- reaction MoO2I2(g) + 3/2 Si2H6(g) → Mo(s) + SiI2(g) + 2 SiO(g) + 9/2 H2(g): r2SCAN+rVV10//rev-vdW-DF2 (remark: this method missed its lab check, putting depositions too far uphill) electronic energy change of the reaction, ΔE 3.91 eV, reaction free energy ΔG(T = 200 °C, p_i = 1 bar for each gas) 0.71 eV, reaction free energy ΔG(T = 300 °C, p_i = 1 bar for each gas) 0.10 eV, reaction free energy ΔG(T = 400 °C, p_i = 1 bar for each gas) -0.51 eV
- reaction RuOF4(g) + 2 NH3(g) → Ru(s) + N2(g) + H2O(g) + 4 HF(g): r2SCAN+rVV10//rev-vdW-DF2 (remark: this method missed its lab check, putting depositions too far uphill) electronic energy change of the reaction, ΔE -2.89 eV, reaction free energy ΔG(T = 200 °C, p_i = 1 bar for each gas) -5.01 eV, reaction free energy ΔG(T = 300 °C, p_i = 1 bar for each gas) -5.41 eV, reaction free energy ΔG(T = 400 °C, p_i = 1 bar for each gas) -5.81 eV
- reaction 2 NiCp2(g) + SiH4(g) → Ni2Si(s) + 4 CpH(g): RPBE//rev-vdW-DF2 (remark: this method missed its lab check, putting depositions too far uphill) electronic energy change of the reaction, ΔE -3.46 eV, reaction free energy ΔG(T = 200 °C, p_i = 1 bar for each gas) -3.96 eV, reaction free energy ΔG(T = 300 °C, p_i = 1 bar for each gas) -4.11 eV, reaction free energy ΔG(T = 400 °C, p_i = 1 bar for each gas) -4.25 eV
- the reaction Rh(hfac)(CO)2(g) + 5/2 chd(g) → Rh(s) + 5/2 C6H6(g) + 2 CF3CHO(g) + 2 CO(g) + CH4(g), chd: 1,3-cyclohexadiene, hfac: hexafluoroacetylacetonate: rev-vdW-DF2 (remark: this method missed its lab check, putting depositions too far uphill) electronic energy change of the reaction, ΔE 0.54 eV, reaction free energy ΔG(T = 200 °C, p_i = 1 bar for each gas) -2.69 eV, reaction free energy ΔG(T = 300 °C, p_i = 1 bar for each gas) -3.29 eV, reaction free energy ΔG(T = 400 °C, p_i = 1 bar for each gas) -3.89 eV
- heterogeneous reaction Mo(PF₃)₆(gas) + Si₂H₆(gas) → MoSi₂(solid) + 6 PF₃(gas) + 3 H₂(gas): rev-vdW-DF2 (remark: this method missed its lab check, putting depositions too far uphill) electronic energy change of the reaction, ΔE 1.13 eV, reaction free energy ΔG(T = 200 °C, p_i = 1 bar for each gas) -4.21 eV, reaction free energy ΔG(T = 300 °C, p_i = 1 bar for each gas) -5.21 eV, reaction free energy ΔG(T = 400 °C, p_i = 1 bar for each gas) -6.20 eV
- reaction Co(acac)3(g) + Al(C2H5)3(g) → CoAl(s) + 15/2 C2H4(g) + 6 CO(g) + 3 H2(g), acac: acetylacetonate: optB88-vdW//rev-vdW-DF2 (remark: this method missed its lab check, putting depositions too far uphill) electronic energy change of the reaction, ΔE 12.42 eV, reaction free energy ΔG(T = 200 °C, p_i = 1 bar for each gas) 0.53 eV, reaction free energy ΔG(T = 300 °C, p_i = 1 bar for each gas) -1.62 eV, reaction free energy ΔG(T = 400 °C, p_i = 1 bar for each gas) -3.76 eV
- reaction TaCl5(g) + 11 SiH2Cl2(g) → TaSi2(s) + 9 SiHCl3(g) + 13/2 H2(g): rev-vdW-DF2 (remark: this method missed its lab check, putting depositions too far uphill) electronic energy change of the reaction, ΔE -2.11 eV, reaction free energy ΔG(T = 200 °C, p_i = 1 bar for each gas) -3.55 eV, reaction free energy ΔG(T = 300 °C, p_i = 1 bar for each gas) -3.80 eV, reaction free energy ΔG(T = 400 °C, p_i = 1 bar for each gas) -4.06 eV
- the reaction Ir(acac)3(g) + 9/2 Zn(C2H5)2(g) → Ir(s) + 9/2 Zn(g) + 27/2 C2H4(g) + 6 CO(g) + 6 H2(g), acac: acetylacetonate: RPBE//rev-vdW-DF2 (remark: this method missed its lab check, putting depositions too far uphill) electronic energy change of the reaction, ΔE 15.15 eV, reaction free energy ΔG(T = 200 °C, p_i = 1 bar for each gas) -3.54 eV, reaction free energy ΔG(T = 300 °C, p_i = 1 bar for each gas) -6.94 eV, reaction free energy ΔG(T = 400 °C, p_i = 1 bar for each gas) -10.31 eV
- the reaction Al(CH3)2Cl(g) → 1/6 Al4C3(s) + 1/3 AlCl3(s) + 3/2 CH4(g): RPBE//rev-vdW-DF2 (remark: this method missed its lab check, putting depositions too far uphill) electronic energy change of the reaction, ΔE -0.70 eV, reaction free energy ΔG(T = 200 °C, p_i = 1 bar for each gas) -0.54 eV, reaction free energy ΔG(T = 300 °C, p_i = 1 bar for each gas) -0.51 eV, reaction free energy ΔG(T = 400 °C, p_i = 1 bar for each gas) -0.48 eV
- reaction Ni(acac)2(g) + 2 SiH4(g) → NiSi2(s) + 2 CH3C(O)CHCCH2(g) + 3 H2(g) + 2 H2O(g), acac: acetylacetonate: r2SCAN+rVV10//rev-vdW-DF2 (remark: this method missed its lab check, putting depositions too far uphill) electronic energy change of the reaction, ΔE 2.38 eV, reaction free energy ΔG(T = 200 °C, p_i = 1 bar for each gas) -0.74 eV, reaction free energy ΔG(T = 300 °C, p_i = 1 bar for each gas) -1.35 eV, reaction free energy ΔG(T = 400 °C, p_i = 1 bar for each gas) -1.97 eV
- reaction 17/4 NbSi2(s) + Nb(N(CH3)2)5(g) → 5/4 Si3N4(s) + 21/4 NbC(s) + 19/4 SiC(s) + 15 H2(g): rev-vdW-DF2 (remark: this method missed its lab check, putting depositions too far uphill) electronic energy change of the reaction, ΔE -7.60 eV, reaction free energy ΔG(T = 200 °C, p_i = 1 bar for each gas) -18.10 eV, reaction free energy ΔG(T = 300 °C, p_i = 1 bar for each gas) -19.61 eV, reaction free energy ΔG(T = 400 °C, p_i = 1 bar for each gas) -21.15 eV
- reaction Co(EtCp)2(g) + 2/3 Si3H8(g) → CoSi2(s) + 2 cyclo[C(CHCH3)CHCHCHCH](g) + 11/3 H2(g): RPBE//rev-vdW-DF2 (remark: this method missed its lab check, putting depositions too far uphill) electronic energy change of the reaction, ΔE 0.12 eV, reaction free energy ΔG(T = 200 °C, p_i = 1 bar for each gas) -2.60 eV, reaction free energy ΔG(T = 300 °C, p_i = 1 bar for each gas) -3.08 eV, reaction free energy ΔG(T = 400 °C, p_i = 1 bar for each gas) -3.57 eV
- reaction Ir(EtCp)(cod)(g) + AlCl3(g) + 6 H2(g) → IrAl(s) + 15/2 C2H4(g) + 3 HCl(g), cod: 1,5-cyclooctadiene: rev-vdW-DF2 (remark: this method missed its lab check, putting depositions too far uphill) electronic energy change of the reaction, ΔE 3.42 eV, reaction free energy ΔG(T = 200 °C, p_i = 1 bar for each gas) 0.78 eV, reaction free energy ΔG(T = 300 °C, p_i = 1 bar for each gas) 0.16 eV, reaction free energy ΔG(T = 400 °C, p_i = 1 bar for each gas) -0.44 eV
- the reaction Pt(CH3)2(CO)2(g) + 2 SiH3Cl(g) → PtSi(s) + SiCl2(g) + 2 CO(g) + 3 H2(g) + 2 CH3(g): optB88-vdW//rev-vdW-DF2 (remark: this method missed its lab check, putting depositions too far uphill) electronic energy change of the reaction, ΔE 3.98 eV, reaction free energy ΔG(T = 200 °C, p_i = 1 bar for each gas) 0.45 eV, reaction free energy ΔG(T = 300 °C, p_i = 1 bar for each gas) -0.19 eV, reaction free energy ΔG(T = 400 °C, p_i = 1 bar for each gas) -0.83 eV
- reaction RhCp(CO)2(g) + 3/2 SiH2Cl2(g) → RhSi(s) + CpH(g) + 1/2 SiCl2(g) + 2 CO(g) + 2 HCl(g): r2SCAN+rVV10//rev-vdW-DF2 (remark: this method missed its lab check, putting depositions too far uphill) electronic energy change of the reaction, ΔE 2.12 eV, reaction free energy ΔG(T = 200 °C, p_i = 1 bar for each gas) 0.09 eV, reaction free energy ΔG(T = 300 °C, p_i = 1 bar for each gas) -0.31 eV, reaction free energy ΔG(T = 400 °C, p_i = 1 bar for each gas) -0.71 eV
- the reaction 11 NiSi2(s) + NiCp2(g) → 12 NiSi(s) + 10 SiC(s) + 5 H2(g): rev-vdW-DF2 (remark: this method missed its lab check, putting depositions too far uphill) electronic energy change of the reaction, ΔE -9.25 eV, reaction free energy ΔG(T = 200 °C, p_i = 1 bar for each gas) -11.60 eV, reaction free energy ΔG(T = 300 °C, p_i = 1 bar for each gas) -11.86 eV, reaction free energy ΔG(T = 400 °C, p_i = 1 bar for each gas) -12.13 eV